Calculated properties

r2SCAN+U gives trigonal PuCrAcO6 (P-31c) a calculated bandgap energy of 0.95 eV.